Simulation summary

According to HSE06, Mg replacing Hf paired with a H interstitial defect in polar orthorhombic hafnia (#29) (charge 0, spin 1/2, about C1 symmetry, nucleus: O with 2 Hf at 2.00 to 2.09 Å and 1 Mg at 2.13 Å, 2.64 Å from the atom with the most spin) (remark: this charge is never the stable one; the electron may be partly the host's own) has a smallest-magnitude principal value of the ¹⁷O hyperfine tensor of -0.49 MHz, a principal component of A(¹⁷O) with the second-largest magnitude of -0.73 MHz, an oxygen-17 hyperfine interaction tensor eigenvalue farthest from zero of -24.4 MHz and a core spin-polarisation contribution to A_iso(¹⁷O) of 6.45 MHz. According to HSE06, Zn replacing Ge in rutile germania (#136) (charge 0, spin 1, about Cs symmetry, nucleus: O with 3 Ge at 1.89 to 1.90 Å, 2.63 Å from the atom with the most spin, mean of 2 alike) has a smallest-magnitude principal value of the ¹⁷O hyperfine tensor of 0.79 MHz, a principal component of A(¹⁷O) with the second-largest magnitude of 1.05 MHz, an oxygen-17 hyperfine interaction tensor eigenvalue farthest from zero of -7.64 MHz and a core spin-polarisation contribution to A_iso(¹⁷O) of 2.32 MHz. At the HSE06 level, C replacing O paired with Si replacing Al in alpha-aluminum oxide (#167) (charge +2, spin 1/2, about C1 symmetry, nucleus: O with 3 Al at 1.88 to 2.00 Å and 1 Si at 1.92 Å, 2.75 Å from the atom with the most spin) shows a smallest-magnitude principal value of the ¹⁷O hyperfine tensor of -7.20 MHz, a principal component of A(¹⁷O) with the second-largest magnitude of -7.29 MHz, an oxygen-17 hyperfine interaction tensor eigenvalue farthest from zero of -17.6 MHz and a core spin-polarisation contribution to A_iso(¹⁷O) of 2.38 MHz. At the HSE06 level, Al replacing Ga paired with Zn replacing Ga in β-gallium(III) oxide (#12) (charge +1, spin 1, on the Ga site with 4 O at a mean 1.84 Å and the Ga site with 6 O at a mean 2.00 Å, about C1 symmetry, nucleus: O with 1 Ga at 1.92 Å, 1 Al at 1.97 Å and 1 Zn at 2.02 Å, with the most spin) shows a smallest-magnitude principal value of the ¹⁷O hyperfine tensor of 22.9 MHz, a principal component of A(¹⁷O) with the second-largest magnitude of 23.5 MHz, an oxygen-17 hyperfine interaction tensor eigenvalue farthest from zero of -145 MHz and a core spin-polarisation contribution to A_iso(¹⁷O) of 48.2 MHz.